## anti-rutile Ti2N, neutral Ti vacancy, 24-atom supercell, N-rich conditions
r2SCAN results
defect formation enthalpy ΔHf: 1.67 eV

## (110)-oriented Co1 Nb1 Pb1 surface (#216), t_film = 10.6 Å
PBEsol results
EA: 4.31 eV